Simulation summary

Hf₃Zr₂S₈Te₂, isolated sheet
functional: LDA
ionization energy: 5.4 eV

PdNb2S2Se4 (C2/m), sheet, 1 layer
functional: r²SCAN+rVV10
average nearest-neighbor distance: 2.459 Å
separation of the outermost nuclei along the surface normal: 3.534 Å
lattice parameter along the a axis: 3.345 Å
unit-cell parameter b: 18.77 Å

W2S3Te (C2/m), sheet, 2 layers
functional: rev-vdW-DF2
directionally averaged hole effective mass (harmonic mean): 0.782 m_e

NaLi₂Nb₃Rh₃In₃ (#44)
functional: SevenNet-l3i5 (machine-learned potential)
ΔE_f: -0.2 eV atom⁻¹